Compound & Case & Method & Remark & Log10 of the net rate per site in s⁻¹, ignoring competing reactions (250 °C) & Log10 of the net rate per site in s⁻¹, ignoring competing reactions (400 °C) & Log10 of the net rate per site in s⁻¹, ignoring competing reactions (550 °C) \\
\hline
dehydrated surface of amorphous SiO$_{2}$ bearing strained, exposed Si centers and 1.4 free OH groups per square nanometer & reaction [C6H5N]H* + MoCl5 → [C6H5N]MoCl4* + HCl at a full inhibitor layer of aniline (bound by aniline → C6H6N* + H*; 1.4 per nm²), at a gas pressure of 10 Pa, in a 1.45 nm² simulation cell & transition-state theory on optB88-vdW//r2SCAN+rVV10 & not checked against measurements; one patch of a glass that a learned potential made; the slab has a lower form; with estimated vibrations & -5.1 & -4.1 & -3.4 \\